Calculated properties

AlN, aluminum–nitrogen divacancy, N↑ − N↓ equivalent to 1 μB at q = +3 and 0 μB at q = +2, higher-lying local minimum at q = +2 by DD-r²SCAN (remark: the spin is unsure; may be a broken-symmetry spin state; such values missed their lab check) => lattice relaxation energy in charge state +3, starting from the relaxed structure of charge state +2 0.85 eV, Huang–Rhys S of the final charge state +3 after a vertical transition at the geometry of charge state +2 14, effective mode energy in charge state +3, one-dimensional +3/+2 configuration coordinate 54 meV, lattice relaxation energy in charge state +2, starting from the relaxed structure of charge state +3 0.70 eV, Huang–Rhys S of the final charge state +2 after a vertical transition at the geometry of charge state +3 11, effective mode energy in charge state +2, one-dimensional +3/+2 configuration coordinate 54 meV
monoclinic ZrO2, nickel incorporated on the zirconium sublattice, net magnetization 2 μB (q = -2), 1 μB (q = -3) by DD-r²SCAN (remark: such values missed their lab check) => lattice relaxation energy in charge state -2, starting from the relaxed structure of charge state -3 1.57 eV
corundum (Al2O3), oxygen divacancy, net magnetization 1 μB (q = +3), 0 μB (q = +2) by HISS (remark: one charge is never the lowest (negative U); a lower electronic state was found; the pair isn't bound at some charges; such values missed their lab check) => lattice relaxation energy in charge state +3, starting from the relaxed structure of charge state +2 1.49 eV, Huang–Rhys S of the final charge state +3 after a vertical transition at the geometry of charge state +2 26, effective mode energy in charge state +3, one-dimensional +3/+2 configuration coordinate 49 meV, lattice relaxation energy in charge state +2, starting from the relaxed structure of charge state +3 1.45 eV, Huang–Rhys S of the final charge state +2 after a vertical transition at the geometry of charge state +3 24, effective mode energy in charge state +2, one-dimensional +3/+2 configuration coordinate 52 meV